Simulation summary

| Crystal | Space group | Functional | Remark | Atomic volume [Å^3/atom] |
|---|---|---|---|---|
| AuCa2P | Cm | r²SCAN | - | 27.0 |
| BiCd2Ag3O6 | C2/m | MACE-MPA-0 (machine-learned potential) | - | 16.6 |
| K3H2F | Immm | r²SCAN | - | 21.0 |
| ordered Cs0.5K0.5PbBr3 | Amm2 | r²SCAN | - | 36.8 |
| TiK2BrCl5 | I4mm | SOGGA | - | 26.2 |
| CdGePAs | Cc | GGA-PBEsol | - | 23.5 |
| TaSi | P2_13 | BEEF-vdW | - | 16.0 |
| FeV3 | P4/mmm | MACE-MPA-0 (machine-learned potential) | - | 12.7 |
| Ag12InSn2 | I4/m | r²SCAN | - | 18.4 |
| Sn2GaInBa3 | Imm2 | GGA-PBEsol | - | 35.3 |
| Ag3AlCu12 | Immm | EAM (force field) | doubtful: it relaxed to a cell whose proportions differ from the given one's by over 8% | 13.5 |
| CoFe4Mn4 | I4/mmm | GGA-PBEsol | - | 10.7 |